[r2SCAN ΔSCF] a-InGaZnO4 (low density, 4.75 g/cc), O atom (neighbours Zn at 2.01 Å (which has 3 O), Ga at 2.03 Å (3 O), In at 2.16 Å (5 O), In at 2.40 Å (6 O); 2.63 Å from the defect) at an O vacancy holding one H (charge -1; as H on metal; the missing O was bonded to 2 Ga and 1 Zn; nearest metals Zn at 1.7 Å, Ga at 1.7 Å, Ga at 2.9 Å, Ga at 3.5 Å and In at 3.8 Å) (remark: not checked against measurements; a learned potential made the glass; metals trap two of the electrons, and in HSE06 such forms are almost never as stable as charge +1; without the cell's charged background, about 0.2 eV higher per unit of positive charge): core-electron binding energy shift ΔCEBE of O 1s from the O mean in the defect-free film = -0.35 eV